Bi1 Ti1 in P6₃/mmc, No. 194 / r2SCAN / sizes of spin moments (with spin-orbit coupling, Ti): 0.69 μB
Nb1 Pt2 Ti1 in P4/mmm, No. 123 / r2SCAN / sizes of spin moments (with spin-orbit coupling, Ti): 0.60 μB / net spin moment (with spin-orbit coupling): 0.69 μB per formula unit
Co2 Ru1 Se12 Ta4 in C2/m, No. 12 / r²SCAN+rVV10 / sizes of spin moments (with spin-orbit coupling, Ru): 0.88 μB / net spin moment (with spin-orbit coupling): 1.17 μB per formula unit
Ir1 O4 Rb4 in I4/m, No. 87 / r2SCAN / sizes of spin moments (with spin-orbit coupling, Ir): 1.12 μB / sizes of spin moments (with spin-orbit coupling, O): 0.27 μB
RbCrSnCl6 in P312 / r²SCAN+U+rVV10 / sizes of spin moments (with spin-orbit coupling, Cr): 2.73 μB
F6 Ga1 Mn1 Tl1 in P312, No. 149 / r²SCAN+U / sizes of spin moments (with spin-orbit coupling, Mn): 4.28 μB / net spin moment (with spin-orbit coupling): 5.00 μB per formula unit
Al3 Cr1 Ta2 in R3̄m, No. 166 / r2SCAN / sizes of spin moments (with spin-orbit coupling, Cr): 2.58 μB
Cu1 F6 Fr1 V1 in Imma, No. 74 / r²SCAN+U / sizes of spin moments (with spin-orbit coupling, Cu): 0.75 μB / sizes of spin moments (with spin-orbit coupling, V): 1.51 μB / net spin moment (with spin-orbit coupling): 2.00 μB per formula unit
Al1 Am1 O5 Ta1 in C2/c, No. 15 / r2SCAN / sizes of spin moments (with spin-orbit coupling, Am): 5.87 μB
Ra2Rh3O8 in P-1 / r2SCAN / sizes of spin moments (with spin-orbit coupling, Rh): 0.35 μB
Np3 O12 Pt1 Tl2 in R3̄m, No. 166 / r2SCAN / sizes of spin moments (with spin-orbit coupling, Np): 0.92 μB / net spin moment (with spin-orbit coupling): 0.95 μB per formula unit
CsPu3F9 in Amm2 / r2SCAN / sizes of spin moments (with spin-orbit coupling, Pu): 4.33 μB / net spin moment (with spin-orbit coupling): 15.59 μB per formula unit
Bi1 Eu3 O16 V4 in C222, No. 21 / r2SCAN / sizes of spin moments (with spin-orbit coupling, Eu): 5.91 μB / net spin moment (with spin-orbit coupling): 17.93 μB per formula unit
Co2 F8 Li1 Tl1 in Cmmm, No. 65 / r²SCAN+U / sizes of spin moments (with spin-orbit coupling, Co): 2.63 μB
K3 O8 Si2 U1 in P3̄m1, No. 164 / r²SCAN+U / sizes of spin moments (with spin-orbit coupling, U): 0.83 μB / net spin moment (with spin-orbit coupling): 0.94 μB per formula unit
Ag1 Eu1 Lu1 Te3 in Cmcm, No. 63 / r²SCAN+rVV10 / sizes of spin moments (with spin-orbit coupling, Eu): 6.90 μB / net spin moment (with spin-orbit coupling): 6.98 μB per formula unit
Mn4CoPt15 in P4/mmm / r2SCAN / sizes of spin moments (with spin-orbit coupling, Mn): 4.06 μB / sizes of spin moments (with spin-orbit coupling, Co): 2.35 μB / sizes of spin moments (with spin-orbit coupling, Pt): 0.23 μB / net spin moment (with spin-orbit coupling): 21.67 μB per formula unit
Mn2 Ni5 Pt1 in Pbam, No. 55 / r2SCAN / sizes of spin moments (with spin-orbit coupling, Mn): 3.62 μB / sizes of spin moments (with spin-orbit coupling, Ni): 0.78 μB / sizes of spin moments (with spin-orbit coupling, Pt): 0.26 μB / net spin moment (with spin-orbit coupling): 11.06 μB per formula unit
Ca3 In3 Ru1 Sn2 in P6̄2m, No. 189 / r2SCAN / sizes of spin moments (with spin-orbit coupling, Ru): 0.30 μB
Am2 Pb1 S8 Si2 in Cc, No. 9 / r2SCAN / sizes of spin moments (with spin-orbit coupling, Am): 5.67 μB / net spin moment (with spin-orbit coupling): 11.68 μB per formula unit
Nb1 Pt6 V1 in P4/mmm, No. 123 / r2SCAN / sizes of spin moments (with spin-orbit coupling, Nb): 0.15 μB / sizes of spin moments (with spin-orbit coupling, V): 1.99 μB / net spin moment (with spin-orbit coupling): 2.22 μB per formula unit
SrFeCmRuO6 in Pc / r²SCAN+U / sizes of spin moments (with spin-orbit coupling, Fe): 3.90 μB / sizes of spin moments (with spin-orbit coupling, Cm): 6.19 μB / sizes of spin moments (with spin-orbit coupling, Ru): 1.11 μB
NaTlReF6 in P-31c / r2SCAN / sizes of spin moments (with spin-orbit coupling, Re): 1.45 μB
Bi2 Ce1 Li3 in P3̄m1, No. 164 / r2SCAN / sizes of spin moments (with spin-orbit coupling, Ce): 1.08 μB